{"compound": "tetragonal PdPt2Ti2", "space_group": "No. 127", "system": "Zn replacing Pt, 1/12 substitution", "method": "r2SCAN", "unit cell dimension a [Å]": 7.268, "cell parameter along the c axis [Å]": 3.024, "average distance from the impurity site to the 11 nearest atoms [Å]": 2.717, "relative change in volume per atom [%]": -0.130}
{"compound": "tetragonal As2SeSiY4", "space_group": "No. 119", "method": "r2SCAN", "unit cell dimension a [Å]": 5.817, "cell parameter along the c axis [Å]": 11.65}
{"compound": "Cu2FeGeSe4", "space_group": "Fmm2", "method": "PBEsol", "unit cell dimension a [Å]": 7.814, "b lattice parameter [Å]": 7.823, "cell parameter along the c axis [Å]": 10.97}
{"compound": "tetradymite-type Bi2SeTe2", "space_group": "No. 166", "system": "Mg replacing Bi, 1/14 substitution", "method": "r2SCAN+D3(BJ)", "unit cell dimension a [Å]": 4.273, "cell parameter along the c axis [Å]": 30.79, "average distance from the impurity site to the 6 nearest atoms [Å]": 2.901, "relative change in volume per atom [%]": -2.042}
{"compound": "monoclinic Ag2Se2SnTe", "space_group": "No. 8", "system": "As replacing Te, 1/6 substitution", "method": "r2SCAN", "unit cell dimension a [Å]": 7.556, "b lattice parameter [Å]": 12.85, "cell parameter along the c axis [Å]": 7.232, "average distance from the impurity site to the 4 nearest atoms [Å]": 2.595, "relative change in volume per atom [%]": -1.708}
{"compound": "Sc5C", "space_group": "R-3m", "system": "O substituting for C, 1 in 4", "method": "r2SCAN", "unit cell dimension a [Å]": 3.282, "cell parameter along the c axis [Å]": 40.73, "average distance from the impurity site to the 6 nearest atoms [Å]": 2.279, "relative change in volume per atom [%]": -2.186}
{"compound": "NiAs-type IrSn", "space_group": "P63/mmc", "system": "Ca substituting for Sn, 4.17% Ca", "method": "r2SCAN", "unit cell dimension a [Å]": 3.997, "cell parameter along the c axis [Å]": 5.644, "average distance from the impurity site to the 6 nearest atoms [Å]": 2.850, "relative change in volume per atom [%]": 0.605}
{"compound": "monoclinic MoSSe9Ta4", "space_group": "No. 8", "system": "As replacing Se (site 9 of 9), 1/27 substitution", "method": "r2SCAN+D3(BJ)", "unit cell dimension a [Å]": 5.911, "b lattice parameter [Å]": 3.413, "cell parameter along the c axis [Å]": 31.83, "average distance from the impurity site to the 3 nearest atoms [Å]": 2.523, "relative change in volume per atom [%]": -0.259}
{"compound": "orthorhombic BrClPb", "space_group": "No. 62", "system": "Bi replacing Pb, 1/8 substitution", "method": "HSE06", "unit cell dimension a [Å]": 8.028, "b lattice parameter [Å]": 4.534, "cell parameter along the c axis [Å]": 10.14, "average distance from the impurity site to the 9 nearest atoms [Å]": 3.348, "relative change in volume per atom [%]": 6.396}
{"compound": "triclinic GaSe2", "space_group": "No. 2", "method": "HSE06+D3", "unit cell dimension a [Å]": 3.856, "b lattice parameter [Å]": 5.550, "cell parameter along the c axis [Å]": 7.854, "crystal density [g/cm³]": 4.681, "average nearest-neighbor distance [Å]": 2.378, "average interlayer spacing [Å]": 5.371}
{"compound": "In4N2PSb", "space_group": "Amm2", "system": "Te substituting for Sb, 1 in 4", "method": "r2SCAN", "unit cell dimension a [Å]": 3.959, "b lattice parameter [Å]": 7.963, "cell parameter along the c axis [Å]": 11.25, "average distance from the impurity site to the 4 nearest atoms [Å]": 2.777, "relative change in volume per atom [%]": 0.358}
{"compound": "orthorhombic GaIn5Sb6", "space_group": "No. 25", "system": "Te replacing Sb (site 3 of 4), 1/12 substitution", "method": "r2SCAN", "unit cell dimension a [Å]": 4.587, "b lattice parameter [Å]": 13.94, "cell parameter along the c axis [Å]": 6.502, "average distance from the impurity site to the 4 nearest atoms [Å]": 2.949, "relative change in volume per atom [%]": 1.598}
{"compound": "21R-CSi", "system": "Sb replacing Si (site 2 of 7), 14.3% Sb-doped", "method": "r2SCAN", "unit cell dimension a [Å]": 3.122, "cell parameter along the c axis [Å]": 55.22, "average distance from the impurity site to the 4 nearest atoms [Å]": 2.167, "relative change in volume per atom [%]": 7.439}
{"compound": "tetragonal Au4Ga3La2Sb", "space_group": "No. 115", "method": "r2SCAN", "unit cell dimension a [Å]": 4.458, "cell parameter along the c axis [Å]": 11.02}
{"compound": "monoclinic BeLiN", "space_group": "No. 14", "method": "HSE06", "unit cell dimension a [Å]": 4.508, "b lattice parameter [Å]": 4.710, "cell parameter along the c axis [Å]": 5.763, "crystal density [g/cm³]": 1.988, "average nearest-neighbor distance [Å]": 1.763, "β (conventional cell) [degrees]": 125.1}
{"compound": "Ruddlesden-Popper O4Sr2Ti", "system": "Se replacing O (next to 1 Ti), 5% Se-doped", "method": "HSE06", "unit cell dimension a [Å]": 3.905, "cell parameter along the c axis [Å]": 12.95, "mean nearest-neighbor distance dNN of the dopant site [Å]": 2.582, "relative change in volume per atom [%]": 4.448}
{"compound": "monoclinic Cd2HgTe3", "space_group": "No. 8", "system": "Bi replacing Hg (site 1 of 2), 1/6 substitution", "method": "r2SCAN", "unit cell dimension a [Å]": 17.29, "b lattice parameter [Å]": 4.688, "cell parameter along the c axis [Å]": 11.10, "average distance from the impurity site to the 4 nearest atoms [Å]": 3.055, "relative change in volume per atom [%]": 2.166}
{"compound": "L10 IrV", "system": "Mg replacing vanadium, 1/16 substitution", "method": "r2SCAN", "unit cell dimension a [Å]": 2.755, "cell parameter along the c axis [Å]": 3.615, "average distance from the impurity site to the 12 nearest atoms [Å]": 2.743, "relative change in volume per atom [%]": 0.553}
{"compound": "rhombohedral GeSi3Sn6", "space_group": "No. 160", "method": "r2SCAN", "unit cell dimension a [Å]": 4.340, "cell parameter along the c axis [Å]": 53.56}
{"compound": "orthorhombic Al6Co5Fe", "space_group": "No. 65", "method": "PBEsol", "unit cell dimension a [Å]": 3.992, "b lattice parameter [Å]": 11.98, "cell parameter along the c axis [Å]": 5.650}
{"compound": "monoclinic HfNb2S8Zr", "space_group": "No. 12", "system": "Br replacing S (site 1 of 4), 1/16 substitution", "method": "r2SCAN+D3(BJ)", "unit cell dimension a [Å]": 24.39, "b lattice parameter [Å]": 3.561, "cell parameter along the c axis [Å]": 6.168, "average distance from the impurity site to the 3 nearest atoms [Å]": 2.810, "relative change in volume per atom [%]": 3.213}
{"compound": "PbRuO3", "space_group": "P21/m", "method": "HSE06+D3", "unit cell dimension a [Å]": 6.614, "b lattice parameter [Å]": 3.146, "cell parameter along the c axis [Å]": 6.597, "crystal density [g/cm³]": 9.010, "average nearest-neighbor distance [Å]": 2.033, "β (conventional cell) [degrees]": 106.9}
{"compound": "La3Au3Zn8", "space_group": "P-1", "method": "r2SCAN", "unit cell dimension a [Å]": 4.492, "b lattice parameter [Å]": 8.319, "cell parameter along the c axis [Å]": 8.512}
{"compound": "orthorhombic Ba4SeTe3", "space_group": "No. 65", "method": "r2SCAN", "unit cell dimension a [Å]": 9.856, "b lattice parameter [Å]": 13.92, "cell parameter along the c axis [Å]": 4.918}